First-principles data

With DFT-PBEsol, we obtain for an atomically thin sheet of SnVS4 a workfunction of 6.0 eV.

Calculations on an atomically thin sheet of NbSe2 (uniaxial strain ε_xx = -1%, x ∥ shortest lattice vector) with DFT-PBEsol yield a workfunction of 5.6 eV.